According to HSE, LiCuInGaTe$_{4}$ in I-4, #82 has a ρ of 5.275 g/cm3, an average nearest-neighbor distance of 2.663 Å, a cell length a of 6.213 Å, a c-axis lattice parameter of 12.48 Å, an average nearest-neighbor distance around Cu (CN = 4) of 2.629 Å and an average nearest-neighbor distance around Li (CN = 4) of 2.707 Å.

At the r²SCAN level, Rb$_{4}$AuBr$_{3}$ in Cmmm, #65 shows a cell volume per atom of 42 A^3/atom.

According to SOGGA, TiV$_{3}$O$_{6}$ in R3, #146 has a total magnetic moment per atom of 0.3 μ_B/atom.

At the optPBE-vdW level, Sn$_{2}$S$_{3}$Te in Pm, #6 (in the W$_{2}$S$_{3}$Te lattice) shows a N(E) within ~0.2 eV of E$_{F}$ of 0.416 states/eV per atom.

According to DD-RSH-CAM, orthorhombic BeSiN$_{2}$ in Pna2$_{1}$, #33 (-0.8% (001) biaxial strain) has a computed VBM–CBM gap of 7.6 eV.

According to GGA-PBEsol, Sr2IrCd in Cm has a lowest optical phonon frequency at Γ (imaginary shown as negative) of 78.81 cm-1.

According to HLE17, c-BAs ((110) in-plane biaxial strain of +2%, no out-of-plane cell relaxation) has a computed VBM–CBM gap of 1.9 eV. Experiment gives unstrained BAs (zincblende, F-43m) a band gap of 1.82 eV.

According to r²SCAN, LiMgGaO$_{3}$ in Imm2, #44 (in the LiMgInO$_{3}$ lattice) has an average nearest-neighbor distance of 2.086 Å and an average distance from the Ga site to its 6 nearest neighbors of 2.089 Å.

According to PBEsol+DMFT, Ti$_{6}$O in P-31m, #162 (under uniaxial strain of +1% in the [11-20] direction) has a maximum long-time d-shell magnetic moment in the paramagnetic phase of 0.139 Bohr magnetons, a largest instantaneous d-shell moment m$_{inst}$ of 1.652 Bohr magnetons and a quasiparticle mass enhancement of 1.253.

According to HSE, BaSr$_{3}$Cu$_{2}$O$_{4}$Se$_{2}$ in I4mm, #107 has an E$_{form}$ of -1.8 eV atom⁻¹.

According to GGA-PBEsol, MgSnO3 in P21/m (-2.4% uniaxial strain along [010]) has a lowest optical phonon frequency at Γ (imaginary shown as negative) of 90.73 cm-1.

According to GGA-PBEsol, Ba$_{2}$AsCl in P4/mmm, #123 has an elastic stiffness coefficient c$_{44}$ of 12.50 GPa, a Poisson's ratio ν$_{H}$ in the Hill approximation of 0.256, a speed of sound (longitudinal, polycrystalline) of 3.606 km s⁻¹, a shear sound speed (polycrystalline) of 2.064 km s⁻¹ and a θ$_{D}$^el of 210.3 K.

At the LDA level, AlVO$_{4}$ in F-43m, #216 shows a cell volume per atom of 21 A^3/atom.

At the LDA level, Mg$_{2}$InBi in P4/mmm, #123 shows a N(E) within ~0.4 eV of E$_{F}$ of 0.354 states/eV per atom.

At the WC level, cooperite (PtS) (3 GPa) shows a computed VBM–CBM gap of 0.4 eV. As measured, PtS (P42/mmc) at ambient pressure has an optical gap of 0.8 eV (298 K).

According to HSE, LiScNiPb in F-43m, #216 has a computed VBM–CBM gap of 0.5 eV.

At the r2SCAN-L level, CaAg$_{2}$In in Fm-3m, #225 shows a N(E) within ~0.2 eV of E$_{F}$ of 0.439 states/eV per atom and an average v$_{F}$ of 8.007 10⁵ m/s.

According to r²SCAN, LaPtAs in I4$_{1}$md, #109 (+1.5% (110) biaxial strain) has a cell length a of 4.244 Å, a c-axis lattice parameter of 15.39 Å, a ρ of 9.806 g/cm3, an average nearest-neighbor distance of 2.732 Å, a smallest first-neighbour distance of lanthanum of 3.211 Å and a largest La–ligand distance in the first coordination shell of 3.350 Å.

At the HSE level, Ba$_{2}$Au in P-3m1, #164 shows a lowest optical phonon frequency at Γ (imaginary shown as negative) of 57.01 cm-1.

At the r²SCAN level, CsTaOCl$_{4}$ in C2, #5 shows an average high-frequency dielectric constant of 3.183 and a zero-frequency electronic refractive index (directional average) of 1.784.

At the PET-OMAD-S (machine-learned potential) level, In$_{2}$GaAlSb$_{4}$ in P3m1, #156 shows an elastic stiffness coefficient c$_{44}$ of 19.25 GPa, a Poisson's ratio ν$_{H}$ in the Hill approximation of 0.289, a theoretical Vickers hardness (H$_{v}$, empirical model) of 3.308 GPa, a speed of sound (longitudinal, polycrystalline) of 3.723 km s⁻¹, a shear sound speed (polycrystalline) of 2.026 km s⁻¹ and a θ$_{D}$^el of 212.8 K.

According to HISS, RuPtO$_{4}$ in Cmmm, #65 (-1.2% (001) biaxial strain) (remark: doubtful: the run may have ended in a false, metastable or unconverged electronic or spin state; without LO-TO splitting) has a top zone-centre optical mode of 863 cm-1.

According to SCAN, Mg$_{4}$ZnAl in I422, #97 has a cell volume per atom of 20 A^3/atom.

According to PET-OMat-S (machine-learned potential), Mg$_{3}$ZnSi$_{2}$S$_{8}$ in R-3m, #166 has a G$_{VRH}$ of 41.22 GPa, an E$_{Hill}$ of 105.1 GPa, an ω$_{max}$(Γ) of the simulation cell of 452.7 cm-1, an excess enthalpy over a mechanical mixture of Fd-3m Mg$_{2}$SiS$_{4}$ and Fd-3m Zn$_{2}$SiS$_{4}$ of 1.343 meV atom⁻¹, a Poisson's ratio ν$_{H}$ in the Hill approximation of 0.274 and a speed of sound (longitudinal, polycrystalline) of 6.841 km s⁻¹.